{"compound": "LiKSeO4", "space_group": "I-4m2", "method": "MACE-MPA-0 (machine-learned potential)", "formation energy [eV/atom]": -0.95}
{"compound": "Ga2InSe3", "space_group": "C2/m", "method": "r²SCAN+D3(BJ)", "formation energy [eV/atom]": -0.63}